{"formula": "tetragonal Ba₄SnF₁₀", "sg": "I4/m", "xc": "HSE06 hybrid DFT", "high-frequency relative permittivity": 2.41, "refractive index": 1.55, "birefringence Δn": 0.002, "below-gap reflectance": 0.047, "electronic polarizability [Å³ per formula unit]": 21.9}
{"formula": "NaI·2H2O", "sg": "P-1", "case": "electrons", "xc": "HSE06 + spin-orbit coupling", "300 K Seebeck coefficient when doped to 1e+18 carriers per cubic centimeter [μV/K]": -372, "300 K Seebeck coefficient when doped to 1e+19 carriers per cubic centimeter [μV/K]": -184, "300 K Seebeck coefficient when doped to 1e+20 carriers per cubic centimeter [μV/K]": -54}
{"formula": "monoclinic Si", "sg": "C2/m", "xc": "r2SCAN meta-GGA", "high-frequency edge of the phonon DOS [cm⁻¹]": 542, "first moment of the normalized phonon density of states [cm⁻¹]": 331, "equivalent Debye temperature for the first phonon frequency moment [K]": 635, "largest phonon band gap [cm⁻¹]": 0, "zero-point vibrational energy (ZPVE) [meV per atom]": 61.6, "isochoric specific heat capacity (298 K) [kJ/(kg K)]": 0.705, "lab value": "Si (Fd-3m): Debye temperature = 645 K (single crystal, 280 K)"}
{"formula": "monoclinic Ba₂Bi₂O₂Se₃", "sg": "C2/m", "xc": "r2SCAN+rVV10", "O rms displacement from equilibrium along a, ⟨u_a²⟩^(1/2), at 298 K [Å]": 0.109, "r.m.s. amplitude of vibration of oxygen parallel to the b axis at 298 K [Å]": 0.103, "rms vibrational amplitude of oxygen in the c direction at 298 K [Å]": 0.102, "Se rms displacement from equilibrium along a, ⟨u_a²⟩^(1/2), at 298 K [Å]": 0.111, "r.m.s. amplitude of vibration of selenium parallel to the b axis at 298 K [Å]": 0.099, "rms vibrational amplitude of selenium in the c direction at 298 K [Å]": 0.137}